First-principles data

[HSE06] HfO2 (Pca21), Ta on Hf's site next to Zr on Hf's site, charge 0, spin 1/2, about C1 symmetry, nucleus: Hf with 7 O at 2.04 to 2.26 Å, 3.38 Å from the atom with the most spin (remark: hardly checked against measurements for such a metal; the electron may be partly the host's own; the isotropic part lacks core polarization): isotropic ¹⁷⁷Hf hyperfine coupling a = 13.1 MHz, axial ¹⁷⁷Hf hyperfine coupling b (A∥ = a + 2b) = -0.39 MHz